formula	system	theory	remark	result
bare Cu(111) surface	reaction Mn(iPr-amd)2 → Mn(iPr-amd)* + iPr-amd* (Mn(iPr-amd)2 = bis(N,N'-diisopropylacetamidinato)manganese), 1.48 nm² periodic slab, gas held at 10 Pa	transition-state theory on optB88-vdW//r2SCAN+rVV10	r2SCAN+rVV10 missed its lab check on sticking probabilities; crowded by its periodic images; from a constrained structure, not a true saddle; the adsorbed molecule has a nearly broken bond; with estimated vibrations	log10 of the surface reaction rate constant relative to the adsorbed state, k in s⁻¹, T = 250 °C 12.8; log10 of the site-normalized forward reaction rate in s⁻¹ at 250 °C, treating the reaction as irreversible 4.1
bare Ru(0001) surface	reaction [C11H26NSi]* + HfCp(NMe2)3 → NMe2* + [C11H26NSi]Hf(C5H5)(NMe2)2* (HfCp(NMe2)3 = (cyclopentadienyl)tris(dimethylamido)hafnium) at a full inhibitor layer of (dimethylamino)dimethyl(octyl)silane (bound by SiMe2(nOct)(NMe2) → SiC12H28N* + ½ H2; 1.9 per nm²), less one molecule per cell,, in-plane cell area 1.57 nm²	rev-vdW-DF2//r2SCAN+rVV10	not checked against measurements; from a constrained structure, not a true saddle; the reference layer relaxed to a lower form	TS energy relative to separated reactants 2.19 eV; activation barrier from the adsorbed state 3.31 eV
bare W(110) surface	reaction [C2H3O2]* + WF6 → F* + [C2H3O2]WF5* at a full inhibitor layer of acetic acid (bound by AcOH → C2H3O2* + ½ H2; 7.4 per nm²), in-plane cell area 1.48 nm²	r2SCAN+rVV10	its electronic state is in doubt	W–O distance between the reacting atoms in the transition state 1.98 Å; smaller reactive W-F separation at the transition state 2.19 Å; longer of the two reacting W-F distances at the TS 3.77 Å
bare TiN(100)	Mo(CO)6 adsorbed on a full inhibitor layer of isopropanol (bound by iPrOH → C3H7O* + ½ H2; 5.0 per nm²), less one molecule per cell,, 1.78 nm² cell	rev-vdW-DF2//r2SCAN+rVV10	not checked against measurements	molecular ΔE_ads (negative for binding) -0.04 eV
(101) surface of α-cristobalite SiO2 with 4.9 Si–H bonds per nm²	reaction Si-H* + RuO4 → Si-(RuO4·H)*, 1.63 nm² periodic slab, gas held at 10 Pa	transition-state theory on optB88-vdW//r2SCAN+rVV10	r2SCAN+rVV10 missed its lab check on sticking probabilities; a lower, reacted state exists	log10 of the net rate per site in s⁻¹ at 150 °C, for this reaction in the absence of competing ones -0.3; log10 of the net rate per site in s⁻¹ at 250 °C, for this reaction in the absence of competing ones -0.1; log10 of the net rate per site in s⁻¹ at 350 °C, for this reaction in the absence of competing ones 0.1; log10 of the net rate per site in s⁻¹ at 450 °C, for this reaction in the absence of competing ones 0.3
amorphous HfO2 with 6.7 OH per nm²	reaction O-H* + Hf(MeCp)2Me(OMe) → O-Hf(MeCp)2Me* + MeOH (Hf(MeCp)2Me(OMe) = methoxo(methyl)bis(methylcyclopentadienyl)hafnium) at a full inhibitor layer of ethanol (bound by EtOH + OH* → C2H5O* + H2O; 5.9 per nm²), 1.19 nm² cell, gas at 10 Pa	transition-state theory on r2SCAN+rVV10	not checked against measurements; a surface atom is drawn up, over an unknown barrier; an unconfirmed saddle; one patch of a glass that a learned potential made; the separated products may be too high; with estimated vibrations	log10 of the net rate per site in s⁻¹ at 150 °C, for this reaction in the absence of competing ones -29.7; log10 of the net rate per site in s⁻¹ at 250 °C, for this reaction in the absence of competing ones -24.8; log10 of the net rate per site in s⁻¹ at 350 °C, for this reaction in the absence of competing ones -21.4